Within HSE06 hybrid DFT, Ga4SbAsBi2 (I-4, No. 82) is found to have a bulk modulus of 51 GPa. Li12BiSb3 (Pm-3m, No. 221) was studied in MACE-MPA-0 (machine-learned potential), where its bulk modulus equals 32 GPa. Within DFT-LDA, AgGa3As2Se2 (P-4m2) is found to have a bulk modulus of 71 GPa. Cs4CuAu2Ag (Pmm2, No. 25) was studied in DFT (PBEsol), where its bulk modulus equals 13 GPa. Within PET-MAD-S 1.6 (machine-learned potential), CdTlPSe (R3m) is found to have a bulk modulus of 51 GPa. AuGeAs (R3m, No. 160) was studied in PET-OMat-S (machine-learned potential), where its bulk modulus equals 50 GPa. Zr2VB4 (Immm, No. 71) was studied in DFT (PBEsol), where its bulk modulus equals 206 GPa. Within DFT (PBEsol), Pb2Sn3HgTe6 (Cm) is found to have a bulk modulus of 47 GPa. BaSrPb4As4 (P2/m, No. 10) was studied in rVV10, where its bulk modulus equals 35 GPa. Within MACE-MPA-0 (machine-learned potential), Li2AgInCl6 (R3) is found to have a bulk modulus of 26 GPa. Within PET-OMAD-S (machine-learned potential), Li4Ba3SrP4 (C2/m, No. 12) is found to have a bulk modulus of 39 GPa. ordered HgSe0.8Te0.2 (R3m, No. 160) was studied in Stillinger-Weber (force field), where its bulk modulus equals 49 GPa. Fe2RuIn3 (P4/mmm, No. 123) was studied in SevenNet-l3i5 (machine-learned potential), where its bulk modulus equals 112 GPa. Within DFT (PBEsol), KNaLiVS4 (I-4) is found to have a bulk modulus of 26 GPa. Within GFN1-xTB (tight binding), BeAg2I4 (I-42m) is found to have a bulk modulus of 16 GPa. Within DFT (PBEsol), Be2Cd3STe4 (Imm2) is found to have a bulk modulus of 50 GPa. Within DFT (PBEsol), ZrCu2SiGe (Cmcm, No. 63) (remark: doubtful: it relaxed to a cell whose proportions differ from the given one's by over 8%) is found to have a bulk modulus of 148 GPa. Ti2Bi5Se12 (C2/m, No. 12) was studied in DFT (PBEsol), where its bulk modulus equals 44 GPa. Within PET-MAD-S 1.6 (machine-learned potential), ScPt2Zn3 (P6/mmm, No. 191) is found to have a bulk modulus of 133 GPa. Within GFN1-xTB (tight binding), GaAl3AsP2Sb (Amm2, No. 38) is found to have a bulk modulus of 69 GPa. GaN (P4_2/mnm, No. 136) was studied in r2SCAN meta-GGA, where its bulk modulus equals 185 GPa. As measured, GaN (P63mc) has a bulk modulus of 204 GPa (300 K). ordered Pt3In0.5Al0.5 (P4/mmm, No. 123) was studied in SevenNet-0 (machine-learned potential), where its bulk modulus equals 204 GPa. Ti6AlSi (P-6m2) was studied in DFT (PBEsol), where its bulk modulus equals 132 GPa. Within DFT (PBEsol), Mg2Pt3As (R-3m, No. 166) is found to have a bulk modulus of 154 GPa. Within SevenNet-0 (machine-learned potential), TaHfVN3 (P-6, No. 174) is found to have a bulk modulus of 246 GPa. GaAlNP (Pmc21) was studied in DFT (PBEsol), where its bulk modulus equals 123 GPa. WVN2 (P-6, No. 174) was studied in PET-MAD-S 1.6 (machine-learned potential), where its bulk modulus equals 316 GPa. Within PET-MAD-S 1.6 (machine-learned potential), TiMo2Si2C5 (P3m1, No. 156) is found to have a bulk modulus of 202 GPa. Within MACE-MPA-0+D3(BJ) (machine-learned potential), HfZr2S4Se2 (Cm) is found to have a bulk modulus of 39 GPa. NaCaLaH6 (P3, No. 143) was studied in PET-MAD-S 1.6 (machine-learned potential), where its bulk modulus equals 38 GPa. Within N12, Mg2CdZnO4 (R-3m, No. 166) is found to have a bulk modulus of 163 GPa. Within HSE06 hybrid DFT, Ca3MgCdAl (I4/mmm, No. 139) is found to have a bulk modulus of 31 GPa.